Calculated properties

When Ni3In (space group Pm-3m) is calculated with DFT (r2SCAN), the magnetic polarization J is 0.21 T and the P(E$_{F}$) is -65 %. When orthorhombic CuPtGaO$_{4}$ (space group #74) is calculated with DFT (r2SCAN), the ΔE$_{f}$ is -1.1 eV per atom. We ran DFT (r2SCAN) on trigonal BaSnV$_{2}$O$_{8}$ (space group #147) and found that its ΔE$_{f}$ is -2.6 eV per atom. When trigonal NaLaBe$_{2}$H$_{8}$ (space group #147) is calculated with DFT (r2SCAN), the conduction-band effective mass is 3.00 m_e. When Fe3In2S2 (space group R-3m) is calculated with DFT (r2SCAN) (remark: metallic, and in good metals electrons carry most of the heat), the Pugh ratio (K/G) is 1.38, the longitudinal sound velocity v$_{L}$ is 4.22 km/s, the transverse elastic wave velocity v$_{t}$ is 2.56 km/s, the Debye sound velocity v$_{D}$ is 2.83 km/s, the θ$_{Debye}$ is 327 K and the κ$_{ph}$,min is 0.78 W/m-K. We ran r2SCAN+rVV10 on trigonal C$_{7}$H$_{8}$MnO$_{7}$ (space group #154) and found that its conduction-band effective mass is 32.00 m_e. We ran DFT (r2SCAN) on orthorhombic ZrTi$_{4}$In (space group #65) and found that its plasma frequency is 2.41 eV, its rms band velocity at the Fermi level is 2.16 ×10⁵ m/s, its resistivity–mean free path product (ρλ) is 19.8 ×10⁻¹⁶ Ω m², its minimum plasma energy ħω_p is 1.92 eV, its maximum plasma frequency is 2.67 eV and its ρλ product along the best axis is 15.8 ×10⁻¹⁶ Ω m². When rhombohedral LaMg$_{2}$Pd$_{4}$Al (space group #166) is calculated with DFT (r2SCAN), the La 5d electron count per atom (filled states) is 2.1, the La 5d-band center vs. E$_{F}$ (occupied states) is -1.86 eV, the La 4f electron count per atom (filled states) is 0.2, the La 4f-band center vs. E$_{F}$ (occupied states) is -1.78 eV, the Pd 4d electron count per atom (filled states) is 9.5 and the Pd 4d-band center vs. E$_{F}$ (occupied states) is -3.33 eV.